Calculated properties

compound & space group & case & theory & remark & result \\
\hline
Si3Sn & Pm & neutral Si vacancy (site 2 of 9), 24 atoms per supercell & r2SCAN & - & avg. 1NN radial relaxation around the defect (+ outward, − inward) -0.579 Å; maximum displacement of a host atom from its unrelaxed position 2.197 Å \\
CuNi3Sb4Sr2 & P-4m2 & neutral C interstitial, 30-site supercell, all Δμ = 0 relative to the elemental phases & PBEsol & - & defect formation energy 2.6 eV \\
weberite-type Ag2O7Te2 & - & - & SevenNet-0 (machine-learned potential) & - & heat of formation -0.7 eV/atom \\
Ba3FeNb2O9 & P-3m1 & - & PBEsol & - & elastic tensor component C13 95.05 GPa; elastic tensor component C33 277.6 GPa; elastic tensor component C44 74.30 GPa; highest Gamma-point phonon wavenumber of the calculated cell 735.2 cm^-1; largest local magnetic moment (spin contribution) 3.588 μ_B; Poisson's ratio (Hill) 0.279 \\
Ti6Ta2Mo & P-3 & (11-20) surface, 7.8 Å film & HSE06 & doubtful: it includes the strain energy of another functional's geometry & surface energy γ 2.3 J/m2 \\
MgS & F-43m & neutral Li interstitial, 54-atom cell, Mg-rich & r2SCAN & doubtful & defect formation energy 0.9 eV \\
Al5Cu7Zr & C2 & - & EV93 & - & mean density of states in a window of roughly ±0.4 eV centred on EF 0.293 states/eV per atom \\
KBaSb & P63/mmc & (11-20) surface, 8.9 Å film & HSE06 & - & surface energy γ 0.4 J/m2 \\
CoFeGaRu & F-43m & - & PBEsol+DMFT & - & long-time d-shell moment in the paramagnet (maximum over sites) 2.619 μ_B; maximum short-time (τ = 0) d-shell moment 2.830 μ_B \\
N3Zr4 & C2/m & - & r2SCAN+SOC & - & mean density of states in a window of roughly ±0.4 eV centred on EF 0.364 states/eV per atom \\
IrScYZn(110) surface & F-43m & thickness t = 4.7 Å & optB88-vdW & - & mean density of states in a window of roughly ±0.2 eV centred on EF 1.077 states/eV per atom \\
Cu5Pd4(100) surface & I4/mmm & thickness t = 8.0 Å & HSE06 & - & electron work function 4.6 eV \\
Na2YAgI6 & R3 & neutral Na interstitial, 30-atom cell & HSE06 & - & computed largest spacing between adjacent energy levels near the Fermi level 3.498 eV; computed highest occupied to lowest unoccupied eigenvalue gap 0.164 eV; largest local magnetic moment (spin contribution) 0.275 μ_B \\
AlAsGa4Sb4(010) surface & Cm & thickness t = 4.3 Å & LDA & - & EA 3.8 eV \\
NbRu3 & P6_3/mmc & - & SevenNet-l3i5 (machine-learned potential) & - & heat of formation -0.1 eV/atom \\
Mg5Sc3 & I4/mmm & (100) surface, 10.0 Å film & r2SCAN & - & surface energy γ 1.1 J/m2 \\